We ran r2SCAN+U on Zn3Fe9(PO4)8 (P-1) and found that its other spins edge below the valence band top is 0.01 eV and its other spins edge above the conduction band bottom is 0.02 eV.
When C17H11MnN5S2 (C2/c) is calculated with r2SCAN+rVV10, the other spins edge below the valence band top is 1.14 eV and the other spins edge above the conduction band bottom is 0.28 eV.
We ran r2SCAN+U on Sc6PuO12 (R-3) and found that its other spins edge below the valence band top is 0.56 eV and its other spins edge above the conduction band bottom is 0.67 eV.
We ran r2SCAN+U+rVV10 on Rb2CoBr2F2 (C2/m) and found that its other spins edge below the valence band top is 0.18 eV and its other spins edge above the conduction band bottom is 1.10 eV.
When Fr2EuCl4 (I4/mmm) is calculated with r2SCAN+rVV10, the other spins edge below the valence band top is 4.56 eV and the other spins edge above the conduction band bottom is 0.05 eV.
We ran r2SCAN+U on Ca2ScMoO6 (P21/c) and found that its other spins edge below the valence band top is 1.98 eV and its other spins edge above the conduction band bottom is 0.53 eV.
We ran r2SCAN+rVV10 on C32H28Cl2CuN4O2 (P-1) and found that its other spins edge below the valence band top is 0.37 eV and its other spins edge above the conduction band bottom is 0.00 eV.
When Sr2NiPaO6 (C2/m) is calculated with r2SCAN+U, the other spins edge below the valence band top is 0.63 eV and the other spins edge above the conduction band bottom is 1.93 eV.
We ran r2SCAN+U on Cs2UCl2F4 (C2/m) and found that its other spins edge below the valence band top is 2.33 eV and its other spins edge above the conduction band bottom is 0.58 eV.
When CuHgNiF6 (P42nm) is calculated with r2SCAN+U, the other spins edge below the valence band top is 0.26 eV and the other spins edge above the conduction band bottom is 0.24 eV.
When C16H38Cl2CuN6O8 (P-1) is calculated with r2SCAN+rVV10, the other spins edge below the valence band top is 0.88 eV and the other spins edge above the conduction band bottom is 3.03 eV.
We ran r2SCAN+U on Cs2WF6 (P-3m1) and found that its other spins edge below the valence band top is 3.81 eV and its other spins edge above the conduction band bottom is 0.89 eV.
We ran r2SCAN on Tl2Zn3TcF12 (R-3m) and found that its other spins edge below the valence band top is 0.04 eV and its other spins edge above the conduction band bottom is 1.16 eV.
When C18H16CoN14O2 (P-1) is calculated with r2SCAN+rVV10, the other spins edge below the valence band top is 0.34 eV and the other spins edge above the conduction band bottom is 0.44 eV.
When beta-potassium tetrafluoroargentate(II) is calculated with r2SCAN, the other spins edge below the valence band top is 0.44 eV and the other spins edge above the conduction band bottom is 3.10 eV.
When SrCu(OH)4·H2O (P2/c) is calculated with r2SCAN+U, the other spins edge below the valence band top is 0.87 eV and the other spins edge above the conduction band bottom is 0.95 eV.
We ran r2SCAN+U+rVV10 on Cs2Tl2MnCl6 (C2/m) and found that its other spins edge below the valence band top is 0.48 eV and its other spins edge above the conduction band bottom is 0.01 eV.
We ran r2SCAN+U on Li2CaNiF6 (R3) and found that its other spins edge below the valence band top is 0.20 eV and its other spins edge above the conduction band bottom is 1.03 eV.
When TaSBr (F-43m) is calculated with r2SCAN, the other spins edge below the valence band top is 0.52 eV and the other spins edge above the conduction band bottom is 0.25 eV.
When C18H22CuN4O8 (P-1) is calculated with r2SCAN+rVV10, the other spins edge below the valence band top is 0.66 eV and the other spins edge above the conduction band bottom is 0.34 eV.
When RbPuP2S7 (P21/c) is calculated with r2SCAN, the other spins edge below the valence band top is 1.04 eV and the other spins edge above the conduction band bottom is 1.10 eV.
When Cu2ScCrO4 (P-3m1) is calculated with r2SCAN+U, the other spins edge below the valence band top is 0.08 eV and the other spins edge above the conduction band bottom is 0.53 eV.
When NaFeCrF6 (P321) is calculated with r2SCAN+U, the other spins edge below the valence band top is 1.43 eV and the other spins edge above the conduction band bottom is 0.32 eV.
We ran r2SCAN on La3RhO7 (Cmcm) and found that its other spins edge below the valence band top is 0.35 eV and its other spins edge above the conduction band bottom is 1.33 eV.
We ran r2SCAN+U on RaVOF4 (Fdd2) and found that its other spins edge below the valence band top is 2.60 eV and its other spins edge above the conduction band bottom is 0.76 eV.
We ran r2SCAN+U on NaLi2PuCl8 (P-1) and found that its other spins edge below the valence band top is 0.03 eV and its other spins edge above the conduction band bottom is 0.90 eV.
When Cu6MgOF11 (P1) is calculated with r2SCAN+U, the other spins edge below the valence band top is 0.15 eV and the other spins edge above the conduction band bottom is 0.09 eV.
We ran r2SCAN+U on Na2BaUF8 (P1) and found that its other spins edge below the valence band top is 3.32 eV and its other spins edge above the conduction band bottom is 1.11 eV.
When Am(H2SO4)2(HSO4)2 (P-1) is calculated with r2SCAN+rVV10, the other spins edge below the valence band top is 5.39 eV and the other spins edge above the conduction band bottom is 0.22 eV.
When MnRhGeO6 (P42nm) is calculated with r2SCAN+U, the other spins edge below the valence band top is 0.30 eV and the other spins edge above the conduction band bottom is 1.07 eV.
When CePuO5 (C2/c) is calculated with r2SCAN+U, the other spins edge below the valence band top is 0.65 eV and the other spins edge above the conduction band bottom is 0.33 eV.
We ran r2SCAN+U on CsUNb2O8 (P-3m1) and found that its other spins edge below the valence band top is 1.13 eV and its other spins edge above the conduction band bottom is 0.30 eV.